DFT results

We ran HSE06 hybrid DFT on a Si atom (bonded to 3 O at 1.65 to 1.66 Å and 1 Si at 2.58 Å; 1.6 Å from the defect's centre; 5.2 Å into the amorphous SiO2 from the interface at the Si face (0001) of 4H-SiC) at an O vacancy (charge 0; 3.9 Å into the amorphous SiO2 from the interface at the Si face (0001) of 4H-SiC) in a stack of nitrided SiO2 on the (0001) and (000-1) faces of 4H-SiC (remark: one small model of the interface) and found that its intrinsic-atomic-orbital (IAO) charge of Si (ground state) is 1.44 e.

We ran HSE06 hybrid DFT on a Si atom (bonded to 3 Si at 2.37 to 2.44 Å; 3.2 Å from the defect's centre; 0.8 Å into the Si from the interface) at an O vacancy with added H (charge -1; 2.1 Å into the amorphous Si4O5N2 from the interface) in a stack of Si4O5N2/Si(001) (remark: one small model of the interface) and found that its intrinsic-atomic-orbital (IAO) charge of Si (ground state) is -0.32 e.

We ran HSE06 hybrid DFT on a Si atom (bonded to 1 P at 2.29 Å and 3 Si at 2.36 to 2.44 Å; bonded to the added P; 1.7 Å into the Si from the interface) at a Si dangling bond (backed by three Si) with P in place of the Si (charge 0; 0.7 Å into the Si from the interface) in a stack of Al2O3 on Si(001) (remark: one small model of the interface) and found that its intrinsic-atomic-orbital (IAO) charge of Si (ground state) is 0.04 e.

We ran HSE06 hybrid DFT on a Si atom (bonded to 4 O at 1.57 to 1.65 Å; 3.5 Å from the defect's centre; 0.9 Å into the amorphous SiO2 from the interface) at an O vacancy with 2 Al in place of Hf and Zr beside it (charge 0; 1.1 Å into the orthorhombic Hf0.5Zr0.5O2 from the interface) in a stack of orthorhombic Hf0.5Zr0.5O2(100) on amorphous SiO2 (remark: one small model of the interface; the alloy is an ordered stand-in) and found that its intrinsic-atomic-orbital (IAO) charge of Si (ground state) is 1.78 e.

We ran HSE06 hybrid DFT on a Si atom (bonded to 1 H at 1.45 Å and 3 O at 1.63 to 1.64 Å; bonded to the added H; 0.2 Å into the amorphous SiO2 from the interface) at interstitial H (charge -1; 0.4 Å into the amorphous SiO2 from the interface) in a stack of amorphous HfO2 on amorphous SiO2 (remark: one small model of the interface; includes a wider rearrangement of the stack) and found that its intrinsic-atomic-orbital (IAO) charge of Si (ground state) is 1.50 e.

We ran HSE06 hybrid DFT on a Si atom (bonded to 3 O at 1.62 to 1.65 Å and 1 Ga at 2.48 Å; 1.7 Å from the defect's centre; 1.7 Å into the amorphous SiO2 from the interface at the Ga face (0001) of GaN) at an O vacancy (charge 0; 0.7 Å into the amorphous SiO2 from the interface at the Ga face (0001) of GaN) in a stack of SiO2/GaN system (polar GaN orientations) (remark: one small model of the interface) and found that its intrinsic-atomic-orbital (IAO) charge of Si (ground state) is 1.45 e.